Q: What does DFT-PBEsol give for FeCoRuGe (space group P3m1) (P3m1 order with 67% unlike pairs)?
A: The V/N is 12 Å^3/atom.

Q: What does PET-OMat-S (machine-learned potential) give for La₂PtNi (space group Pmc2₁)?
A: The B0 is 68 GPa.

Task: estimate the DFT-r2SCAN result for Zr₄TiC₄ (space group I4/m).
Answer: elastic constant C33 420.8 GPa, elastic constant C44 124.2 GPa, Voigt-Reuss-Hill Poisson ratio ν_VRH 0.204, longitudinal sound velocity vl (polycrystalline) 7.792 km s⁻¹, transverse sound velocity vt of the polycrystalline aggregate 4.751 km s⁻¹ and ΘD (elastic) 648.3 K

Task: estimate the DFT-PBEsol result for NbRhAuZn (space group I-4m2).
Answer: density ρ 12.56 g cm⁻³, mean nearest-neighbour distance 2.775 angstrom, lattice parameter a 3.934 angstrom, unit-cell edge length c 7.826 angstrom and mean distance d_avg of the 12 nearest atoms from the Nb site 2.777 angstrom

Q: What does DFT-PBEsol give for Au₆InSn (space group Cmmm) (+0.75% shear strain between [100] and [010])?
A: The reflectance at 589 nm is 73.81 %, the index of refraction n for 589 nm light is 1.873, the optical constant k at λ = 589 nm is 4.511, the index of refraction n for 193 nm light is 1.097 and the optical constant k at λ = 193 nm is 1.841.

Q: What does DFT-r2SCAN give for GaAl₆N₄As₃ (space group R3m)?
A: The density of states within about 0.4 eV of the Fermi energy is 0.105 states/eV per atom.

Task: estimate the rev-vdW-DF2 result for ordered W₀.₂₅Mo₀.₇₅Se₂ (space group P6̄m2) (-2% biaxial strain in the (0001) plane) (remark: doubtful).
Answer: hole effective mass (harmonic mean over directions) 1.224 m₀

Q: What does DFT-PBEsol give for Hf3Ge2SiN8 (space group R3m)?
A: The density of states within about 0.4 eV of the Fermi energy is 0.114 states/eV per atom.

Task: estimate the optB88-vdW result for YC (space group P6̄m2).
Answer: calculated band gap Eg 0.0 eV

Q: What does DFT (LDA) give for Ni₉GeSb₂ (space group P4/mmm) (-1% uniaxial strain along [001])?
A: The density of states within about 0.4 eV of the Fermi energy is 0.687 states/eV per atom.

Q: What does DFT (LDA) give for MoPt₂ (space group Immm) (+2% biaxial strain in the (010) plane, other dimensions held)?
A: The calculated band gap Eg is 0.0 eV.

Task: estimate the DFT-PBEsol result for MnPtTe (space group R3m) (-1% uniaxial strain along [1-100]).
Answer: density of states within about 0.4 eV of the Fermi energy 0.319 states/eV per atom, highest spin magnetic moment among all atomic sites 4.038 Bohr magnetons, strain energy Es 0.235 meV/atom and uniaxial stress σ (positive in tension) -0.456 GPa

Task: estimate the PET-MAD-S 1.6 (machine-learned potential) result for AuCu₃Sn₄ (space group C2/m) (-2.4% biaxial strain in the (100) plane).
Answer: V/N 19 Å^3/atom

Q: What does DFT-r2SCAN give for Ni₉AlSn₂ (space group P4/mmm)?
A: The density ρ is 9.116 g cm⁻³, the mean nearest-neighbour distance is 2.530 angstrom, the lattice parameter a is 3.658 angstrom, the unit-cell edge length c is 10.79 angstrom and the mean distance d_avg of the 12 nearest atoms from the Ni site is 2.573 angstrom.

Q: What does DFT-PBEsol give for LaAsO₄ (space group I4₁/a)?
A: The V/N is 13 Å^3/atom.

Task: estimate the DFT-PBEsol result for GaCuS2 (space group R-3m).
Answer: formation energy per atom -0.4 eV/atom